DFT results

| compound | symmetry | system | functional | result |
|---|---|---|---|---|
| Y$_2$Mn$_3$CoSn$_4$ | P-4m2 | - | PET-OMat-S (machine-learned potential) | softest optical mode frequency at q = 0 (negative if unstable) -37.36 cm^-1 |
| NaCaTlGe | F-43m | - | PET-OMat-S (machine-learned potential) | softest optical mode frequency at q = 0 (negative if unstable) 33.70 cm^-1 |
| rocksalt yttrium nitride | - | -1.6% isotropic strain within the (110) plane | MACE-MPA-0+D3(BJ) (machine-learned potential) | softest optical mode frequency at q = 0 (negative if unstable) 229.6 cm^-1 |
| Lu$_3$NbO$_7$ | Cmcm | in the La$_3$NbO$_7$ lattice | r2SCAN meta-GGA | softest optical mode frequency at q = 0 (negative if unstable) -127.9 cm^-1; mean electronic dielectric constant ε$_∞$ 4.549; n$_{avg}$ (long-wavelength limit, mean over directions) 2.133 |
| Cu$_2$AlInO$_4$ | R-3m | - | SevenNet-l3i5 (machine-learned potential) | softest optical mode frequency at q = 0 (negative if unstable) 30.00 cm^-1 |
| Mg$_2$Y$_3$In | Cmmm | - | MACE-MPA-0 (machine-learned potential) | softest optical mode frequency at q = 0 (negative if unstable) 51.53 cm^-1 |
| Fe$_2$Pd$_3$Ni$_3$ | Pm | - | EAM (force field) | softest optical mode frequency at q = 0 (negative if unstable) 33.20 cm^-1 |
| Li2NbVSe4 | P-6m2 | - | DFT (PBEsol) | softest optical mode frequency at q = 0 (negative if unstable) 49.65 cm^-1 |